Simulation summary

PBE predicts that In2ScAlO6 (space group No. 123) (same cell size and shape as La2ScAlO6) has a N(E) within ~0.2 eV of EF of 0.373 states/eV per atom.
PBE+D3(BJ) gives Li2AuGe (space group No. 216) (same cell size and shape as Li2AuSn) a N(E) within ~0.2 eV of EF of 0.282 states/eV per atom and a ⟨vF⟩ of 9.030 10⁵ m/s.
PBEsol+SOC gives In2GaSb3 (space group No. 156) (remark: doubtful) a N(E) within ~0.2 eV of EF of 0.031 states/eV per atom.
LDA predicts that Co3Sn2Te2 (space group R-3m) has a N(E) within ~0.2 eV of EF of 0.791 states/eV per atom.
PW91 predicts that β′-AgZn (space group Pm-3m) has a N(E) within ~0.2 eV of EF of 0.244 states/eV per atom and a ⟨vF⟩ of 14.14 10⁵ m/s.
r2SCAN gives TiSi (space group Cmmm) (+4.5% biaxial strain in the (001) plane, other dimensions held) a N(E) within ~0.2 eV of EF of 0.583 states/eV per atom, a total energy per atom referenced to zero strain of 47.20 meV/atom and a half-trace of the in-plane stress tensor (compression negative) of 10.72 GPa.
LDA gives CaCdGeSe3 (space group P-6) a N(E) within ~0.2 eV of EF of 0.440 states/eV per atom.
TPSS predicts that VMoS5 (space group No. 107) (at a pressure of 8 GPa) has a N(E) within ~0.2 eV of EF of 0.609 states/eV per atom.
LDA predicts that AuInSn (space group Cm) (+3% biaxial strain in the (001) plane) has a N(E) within ~0.2 eV of EF of 0.337 states/eV per atom, a total energy per atom referenced to zero strain of 11.88 meV/atom and a half-trace of the in-plane stress tensor (compression negative) of 2.929 GPa.
revPBE gives B2 iron monosilicide (remark: doubtful) a N(E) within ~0.2 eV of EF of 0.247 states/eV per atom.
BLYP gives PtPdNi2Ge4 (space group No. 6) a N(E) within ~0.2 eV of EF of 0.316 states/eV per atom.
PBE gives ZrHf3Si4 (space group No. 6) a N(E) within ~0.2 eV of EF of 0.232 states/eV per atom.
SCAN gives LiLaSnP2 (space group No. 47) (same cell size and shape as LiLaPbP2) a N(E) within ~0.2 eV of EF of 0.287 states/eV per atom.
PBE gives HfMoN2 (space group No. 187) (-1% uniaxial strain parallel to [1-100]) a N(E) within ~0.2 eV of EF of 0.274 states/eV per atom, a ⟨vF⟩ of 2.419 10⁵ m/s, a total energy per atom referenced to zero strain of 1.459 meV/atom and a σ (uniaxial, tension positive) of -4.433 GPa.
PBEsol predicts that NiAl5 (space group No. 123) has a N(E) within ~0.2 eV of EF of 0.381 states/eV per atom.
LDA predicts that Au4VO4 (space group I-42m) (+3% uniaxial strain along [001]) has a N(E) within ~0.2 eV of EF of 0.380 states/eV per atom.
LDA gives NbS2 (space group P-3m1) (+1% biaxial strain in the (0001) plane) a N(E) within ~0.2 eV of EF of 0.584 states/eV per atom and a ⟨vF⟩ of 4.596 10⁵ m/s.
vdW-DF gives Ni2Ge (dinickel germanide) (space group No. 194) (at a pressure of 3 GPa) a N(E) within ~0.2 eV of EF of 0.673 states/eV per atom.
PBE predicts that YScMn2O6 (space group No. 164) has a N(E) within ~0.2 eV of EF of 0.127 states/eV per atom, a near-EF spin polarization of 1.08 % and a largest local spin magnetic moment μ_spin of 3.516 Bohr magnetons.
PBE gives PdNiSi2 (space group Pmn21) (+1.8% shear strain between [001] and [100]) a N(E) within ~0.2 eV of EF of 0.309 states/eV per atom, a total energy per atom referenced to zero strain of 1.220 meV/atom and a shear stress τ of 1.591 GPa.
PBEsol predicts that Al2AsP (space group No. 44) has a N(E) within ~0.2 eV of EF of 0.361 states/eV per atom.
r2SCAN gives LaAg (space group No. 221) a N(E) within ~0.2 eV of EF of 0.858 states/eV per atom and a ⟨vF⟩ of 5.292 10⁵ m/s.
PBE predicts that Ni2GeSi (space group No. 11) has a N(E) within ~0.2 eV of EF of 0.265 states/eV per atom.
revTPSS predicts that ZrPt2Se6 (space group No. 164) has a N(E) within ~0.2 eV of EF of 0.151 states/eV per atom.